Computed values

With hybrid DFT (HSE06), we obtain for a vacant oxygen site in rubidium lutetium oxide RbLuO2 (R-3m, #166) (remark: further charges may be stable) a trap level E_t − E_v (+1/+2) of 2.48 eV, a trap depth E_c − E_t (+1/+2) of 2.54 eV, a trap level E_t − E_v (0/+1) of 3.85 eV and a trap depth E_c − E_t (0/+1) of 1.17 eV.